1. monoclinic ScGa₃Al₃N₇ [Cm], neutral vacancy on the Al sublattice (site 3 of 3), 42-atom cell: DD-RSH-CAM (remark: doubtful) calculated maximum gap around the Fermi energy 1.447 eV
2. monoclinic BaAgSbSe₃ [P2₁/m], Pb dopant on a Sb site, 1 in 4: HSE06 calculated maximum gap around the Fermi energy 1.429 eV, calculated HOMO-LUMO energy gap ΔE_HL 0.000 eV